Simulation summary

crystal	system	method	result
gaseous Mg(mmp)2	mmp: 1-methoxy-2-methyl-2-propoxo	PBE0-D3(BJ)	shortest Mg-O distance (centre to ligand) 1.873 Å; longest Mg-O distance (centre to ligand) 2.072 Å; intrinsic atomic orbital charge on the central Mg 1.65 e; Bader charge on the central Mg 1.75 e
gaseous Mg(OH)(OEt)⁺	doublet, cation of: ethoxo(hydroxo)magnesium	ωB97X-D3(BJ)	shortest Mg-O distance (center to ligand) 1.721 Å; longest Mg-O distance (center to ligand) 1.946 Å; O-Mg-O angle 176 degrees